Simulation summary

PBE predicts that monoclinic Ti2PtNiSi4 (Pm, #6) (+1% biaxial strain in (010), no Poisson relaxation) has a D(E) averaged from about 0.2 eV below to about 0.2 eV above EF of 0.616 states/eV per atom, an energy difference ΔE with respect to the unstrained lattice of 3.325 meV atom⁻¹ and an avg. in-plane stress (+ = tension) of 3.751 GPa. LDA (VWN) gives hexagonal HfN (P6_3/mmc, #194) a D(E) averaged from about 0.2 eV below to about 0.2 eV above EF of 0.378 states/eV per atom and a ⟨vF⟩ of 5.513 10⁵ m/s. r²SCAN gives cubic Fe3Ni (Pm-3m, #221) (same cell size and shape as Fe3Pt) a D(E) averaged from about 0.2 eV below to about 0.2 eV above EF of 1.055 states/eV per atom, a spin polarization around the Fermi energy of -74.49 % and a highest spin moment of any atom of 3.051 Bohr magnetons. r²SCAN gives monoclinic CoPt2PdSi4 (Pm, #6) a D(E) averaged from about 0.2 eV below to about 0.2 eV above EF of 0.279 states/eV per atom.